Calculated properties

formula	symmetry	system	functional	remark	result
La2SbBr2	P-3m1	-	vdW-DF2	-	theoretical bandgap 0.00 eV
TaO2	P2_1/c, #14	(010) surface, 4.8 Å film	optB88-vdW	-	ionization potential (IP) 4.96 eV
Sr2Rh	Fm-3m, #225	(311) surface, 10.9 Å film	HISS	-	theoretical bandgap 0.00 eV
RhSn	P63/mmc	(11-20) surface, 7.8 Å film	LDA	-	E_vac − EF 4.70 eV
Cs2TlAs	P21/m	(010) surface, 9.9 Å film	PBEsol+D3(BJ)	-	ionization potential (IP) 2.39 eV
MnFe2Al3	P4/mmm	(101) surface, 5.4 Å film	HSE	-	net spin moment 1.11 μB/atom
Nb3B4	Immm, #71	(100) surface, 4.7 Å film	GGA-PBEsol	-	surface energy 3.58 J m-2
Rb2KTlBr4	P2/m, #10	chlorine-for-bromine substitution (Cl_Br) (next to 2 K, 3 Rb and 1 Tl), 1 in 16	MACE-MPA-0 (machine-learned potential)	-	substitutional energy -0.29 eV
Ti2MoAu	Fm-3m, #225	-	TM	-	density of states N(E) averaged over approximately EF ± 0.2 eV 0.952 states/eV per atom; average electron speed at the Fermi level 3.102 10⁵ m/s
HfTaC2	P4/nmm	(100) surface, 8.0 Å film	HSE12s	-	E_vac − EF 3.63 eV
L12 Pd3Sn	Pm-3m, #221	platinum-for-palladium substitution (Pt_Pd), 1 in 24	GGA-PBEsol	-	theoretical energy of the lowest unoccupied state relative to the highest occupied state 0.000 eV
La2SbSe	P4/mmm	-	r²SCAN	-	unit-cell edge length a 4.492 Å; c-axis length 6.337 Å
WMo2VTe8	P3m1	-	LDA	doubtful: the moment doesn't fit the electron count, so bands are partly filled on this k-mesh	largest single-site spin moment (m_max) 1.050 μ_B
CaRhN	P4/mmm	Cl substituting for N, 1 in 8	HSE	-	density of states N(E) averaged over approximately EF ± 0.4 eV 0.280 states/eV per atom
Cd2HgS3	P6_3mc, #186	-	HSE	-	theoretical largest gap near EF 1.443 eV; theoretical energy of the lowest unoccupied state relative to the highest occupied state 1.443 eV
InGa4Bi	-	(11-20) film, about 7 Å thick, with Ge for the outermost Ga	N12	-	density of states N(E) averaged over approximately EF ± 0.2 eV 0.530 states/eV per atom
Hg4S3Se	Pm, #6	-	r²SCAN	-	unit-cell edge length a 6.924 Å; length of lattice vector b 4.233 Å; c-axis length 7.344 Å; crystallographic density Dx 7.542 g cm⁻³; mean distance to the closest neighbouring atom 2.578 Å; mean bond length at the Se site for 4-fold coordination 2.662 Å
Zn3Al2Si3N8	Pm	C substituting for N (site 6 of 8), 1 in 16	GGA-PBEsol	-	density of states N(E) averaged over approximately EF ± 0.4 eV 0.082 states/eV per atom
In7P5Sb2	P1, #1	neutral hydrogen interstitial (H_i), 28-atom cell	HSE	-	theoretical largest gap near EF 0.523 eV; theoretical energy of the lowest unoccupied state relative to the highest occupied state 0.000 eV
Ba3Fe2InO9	P-3m1, #164	aluminum-for-iron substitution (Al_Fe), 1 in 4	HISS	-	density of states N(E) averaged over approximately EF ± 0.4 eV 0.152 states/eV per atom; spin polarization P close to the Fermi level 17.34 %; net spin magnetization integrated over the cell 9.001 μ_B; largest single-site spin moment (m_max) 3.241 μ_B
B2 RuAl	-	-	LDA	-	density of states N(E) averaged over approximately EF ± 0.4 eV 0.766 states/eV per atom
RbMnP	P4/nmm, #129	neutral hydrogen interstitial (H_i), 24-atom cell	HSE	doubtful: the result may owe much to the strain of another method's geometry	net spin magnetization integrated over the cell 27.29 μ_B; largest single-site spin moment (m_max) 3.378 μ_B
VZn3Ga3	R-3m, #166	-	r²SCAN+SOC	-	formation energy -0.12 eV per atom
Cu2In	Cmcm, #63	(001) surface, 6.4 Å film	r²SCAN	doubtful	density of states N(E) averaged over approximately EF ± 0.2 eV 0.478 states/eV per atom
Mo3ReS4Se4	P3m1, #156	tellurium-for-selenium substitution (Te_Se) (site 3 of 4), 1 in 12	r²SCAN	-	density of states N(E) averaged over approximately EF ± 0.4 eV 0.349 states/eV per atom
CaZrV2O8	I-4m2, #119	-	GW (G0W0@r²SCAN)	-	theoretical bandgap 4.54 eV
MgHfPt2Sb2	I-42d	-	GGA-PBEsol	-	volume 20.9 Å³ per atom
CaAgGe2	Pnma	-	r²SCAN	-	formation energy -0.39 eV per atom
Ti3B4	C2/m	In substituting for Ti (7-fold site), 1 in 15	LDA	-	density of states N(E) averaged over approximately EF ± 0.4 eV 0.379 states/eV per atom
Mg6IrZn	I4/mmm, #139	copper-for-zinc substitution (Cu_Zn), 1 in 9	GGA-PBEsol	-	substitutional energy -0.04 eV
Mg2Zn3Te5	I-4m2	(100) surface, 4.4 Å film	HSE	-	theoretical bandgap 3.23 eV
Rb2ReBr6	Fm-3m	-	LDA (VWN)	not the ground state	net spin moment 0.33 μB/atom